## *CHCHCC(O)CH₂CH₂CC → *CCHCC(O)CH₂CH₂CC + *H over Ir(100)
harmonic transition-state theory on r²SCAN+rVV10//rev-vdW-DF2 results
remark: the same calculation in rev-vdW-DF2 missed its lab check on barriers
log10(kf/s⁻¹) at 200 °C: 0.5
log10(kf/s⁻¹) at 300 °C: 2.8
log10(kf/s⁻¹) at 400 °C: 4.4
lg(k_rev/s⁻¹) at 300 °C, site-normalised, unit coverages: 5.2